DFT results

Formula	Symmetry	Method	Result
Ga₂Co₂LaB	No. 123	r²SCAN	quadrupole coupling size (Co) 28.0 MHz; highest NQR line (Co) 5.36 MHz; field gradient Vzz (Ga) 1.82 ×10²¹ V/m²; field gradient's asymmetry (Ga) 0.00; quadrupole coupling size (Ga) 7.51 MHz; highest NQR line (Ga) 3.76 MHz
SnRh₂	No. 62	r²SCAN	interband ε2 (0.5 eV) 76; interband ε2 (0.75 eV) 47; interband ε2 (1 eV) 41; interband ε2 (1.25 eV) 45; interband ε2 (1.5 eV) 37; interband ε2 (2 eV) 20
InZn₂Hf₂	No. 65	r²SCAN	elastic constant (C44) 74.0 GPa; elastic constant (C55) 92.1 GPa; elastic constant (C66) 86.9 GPa
KIn(C₂O₄)₂·4H₂O	No. 88	r2SCAN+rVV10	nearest neighbours (H–O) 0.97 Å; nearest neighbours (C–O) 1.24 Å; nearest neighbours (In–O) 2.22 Å; nearest neighbours (K–O) 2.72 Å
ZnAgF₄	No. 14	r²SCAN	gap slope with pressure -6.8 meV/GPa; theoretical gap slope with log volume 0.55 eV; theoretical least direct gap slope with log volume 0.36 eV; log moment slope with log volume 0.31; hydrostatic bulk modulus 81.7 GPa
Ti5VMn6	Immm	r²SCAN	mean Bader charge (Ti) 1.10 e; mean Bader charge (V) 0.56 e; mean Bader charge (Mn) -1.01 e
Rh₆Mg₅Te	No. 65	r²SCAN	absorption of a small sphere in water (400 to 700 nm) 19 μm²/μm³; absorption of a small sphere in water (700 to 1350 nm) 5.6 μm²/μm³
NpDy₂N₄	No. 55	r²SCAN	electron density of states mass 2.8 m_e; effective density of conduction states at 300 K 1.2e+20 per cm³; distance to the next conduction band of its spin 0.00 eV; hole mass 6.8 m_e; hole density of states mass 7.8 m_e; effective density of valence states at 300 K 5.5e+20 per cm³
Pd₂Ni	No. 62	r²SCAN	net magnetic moment 0.5 μB per atom
PaRb₂CsS₄	No. 12	r2SCAN+rVV10	band centre from the valence band top (filled shells, Pa 5f) -0.87 eV; electrons per atom (filled shells, S 3p) 4.8; band centre from the valence band top (filled shells, S 3p) -1.26 eV
PtCaH₃	No. 15	r2SCAN shifted to the HSE06 gap	refractive index at 589 nm (at 5° from a) 3.18; refractive index at 589 nm (along b) 3.44; refractive index at 589 nm (nearly perpendicular to the ab plane) 3.79
FeMn₃RbO₈	No. 8	r2SCAN+U	electron mass (along b) 2.9 m_e; electron mass (along a) 6.3 m_e